Computed values

PBEsol gives the (001) surface plane of Pt2La3Si4 (C2/m) (8.3 Å thick) a density of states within about 0.2 eV of the Fermi level of 0.853 states/eV per atom.
PBEsol predicts that Cu5Ni2Pt (I4/mmm) has a density of states within about 0.2 eV of the Fermi level of 0.771 states/eV per atom, a shear modulus (Hill average) of 67.52 GPa, a Young's modulus (Hill average) of 182.0 GPa, an elastic constant C11 of 253.5 GPa, an elastic constant C12 of 163.6 GPa and an elastic constant C13 of 178.9 GPa.
LDA (VWN) predicts that the (110) surface plane of IrMo (P4/mmm) (5.8 Å thick) has a density of states within about 0.2 eV of the Fermi level of 1.229 states/eV per atom.
PBEsol gives the (001) surface of YZr5Zn6 (Immm) (14.1 Å film) a density of states within about 0.2 eV of the Fermi level of 0.909 states/eV per atom.
PBEsol predicts that the (010) surface plane of NiTaGe (Pnma) (3.7 Å thick) has a density of states within about 0.2 eV of the Fermi level of 1.056 states/eV per atom.
mBEEF gives the (10-10) surface plane of PdLaMg (P-62m) (19.8 Å thick) a density of states within about 0.2 eV of the Fermi level of 0.816 states/eV per atom.
PBEsol predicts that the (110) surface plane of Ni2ZrMg (Fm-3m) (4.4 Å thick) has a density of states within about 0.2 eV of the Fermi level of 0.961 states/eV per atom.
r2SCAN+SOC gives Pt4Cu3Al (C2/m) a density of states within about 0.2 eV of the Fermi level of 0.387 states/eV per atom.
MS-PBEl predicts that the (100) surface plane of InAg3Ba (I4mm) (10.0 Å thick) has a density of states within about 0.2 eV of the Fermi level of 0.389 states/eV per atom.
HSE06 gives the (001) surface plane of Mo8W3Ta (Immm) (14.2 Å thick) a density of states within about 0.2 eV of the Fermi level of 0.521 states/eV per atom.
r2SCAN+SOC predicts that Cu2CaAs2 (P-3m1) has a density of states within about 0.2 eV of the Fermi level of 0.592 states/eV per atom.
BEEF-vdW predicts that the (100) surface plane of Zn2Rh5Ti (I4/mmm) (9.8 Å thick) has a density of states within about 0.2 eV of the Fermi level of 0.817 states/eV per atom.
HISS gives the (010) surface plane of Sn6CuLa2 (Amm2) (8.9 Å thick) a density of states within about 0.2 eV of the Fermi level of 0.368 states/eV per atom.
HSE06 gives the (10-11) surface plane of Sr7Ba2 (P-3m1) (10.5 Å thick) a density of states within about 0.2 eV of the Fermi level of 1.299 states/eV per atom.
r2SCAN gives Ca6Ba (R-3) a density of states within about 0.2 eV of the Fermi level of 1.356 states/eV per atom.
r2SCAN gives the (11-20) surface plane of Zr2Se (P6_3/mmc) (6.9 Å thick) a density of states within about 0.2 eV of the Fermi level of 0.857 states/eV per atom.
LDA gives a slab model of the (001) surface of Ni2Mo (~11 Å thick, outermost Ni replaced by Co) a density of states within about 0.2 eV of the Fermi level of 1.318 states/eV per atom, a spin polarisation near the Fermi level of -17.97 % and a largest spin moment on one atom of 0.652 μB.
HSE06 predicts that the (111) surface plane of Ti3Te (Pm-3m) (11.8 Å thick) has a density of states within about 0.2 eV of the Fermi level of 0.701 states/eV per atom.
PBEsol gives the (100) surface plane of Ni2HfB2 (I4/mmm) (5.1 Å thick) a density of states within about 0.2 eV of the Fermi level of 0.865 states/eV per atom.
HSE06 gives the (10-10) surface of Y3RhAl3Sn2 (P-62m) (6.2 Å film) a density of states within about 0.2 eV of the Fermi level of 0.537 states/eV per atom.
r2SCAN+D3(BJ)-ATM+SOC gives NbTa2ZrN4 (P4mm) a density of states within about 0.2 eV of the Fermi level of 0.404 states/eV per atom.
r2SCAN predicts that Ag2RhZr (I4/mmm) has a density of states within about 0.2 eV of the Fermi level of 0.264 states/eV per atom and a mean Fermi velocity of 6.241 10⁵ m/s.
LDA predicts that Ni3GeSi (P-6m2) has a density of states within about 0.2 eV of the Fermi level of 0.440 states/eV per atom.
HSE06 predicts that Pd3Se4 (C2/m) has a density of states within about 0.2 eV of the Fermi level of 0.348 states/eV per atom.
r2SCAN gives the (001) surface plane of Y2Ge3 (Immm) (4.2 Å thick) a density of states within about 0.2 eV of the Fermi level of 1.027 states/eV per atom.
PBEsol predicts that the (110) surface plane of MoV2Ti (Fm-3m) (8.6 Å thick) has a density of states within about 0.2 eV of the Fermi level of 1.635 states/eV per atom.
r2SCAN predicts that the (110) surface of Ca5RhPd4 (P4/mmm) (5.0 Å film) has a density of states within about 0.2 eV of the Fermi level of 0.431 states/eV per atom.
optB88-vdW predicts that SnIn2ZnSr (I4mm) has a density of states within about 0.2 eV of the Fermi level of 0.256 states/eV per atom.
PBEsol predicts that the (10-10) surface of MgYRh (P-62m) (6.3 Å film) has a density of states within about 0.2 eV of the Fermi level of 0.406 states/eV per atom.
rev-vdW-DF2 predicts that MoIr2Al (P4/mmm) has a density of states within about 0.2 eV of the Fermi level of 0.310 states/eV per atom and a mean Fermi velocity of 6.709 10⁵ m/s.
OFR2 gives Pt (platinum) (I4/mmm) a density of states within about 0.2 eV of the Fermi level of 1.136 states/eV per atom and a mean Fermi velocity of 6.499 10⁵ m/s.
HSE06 gives a (110) film of Nb5Pd4As4 (about 7 Å thick, with Ni for the outermost Pd) a density of states within about 0.2 eV of the Fermi level of 0.321 states/eV per atom.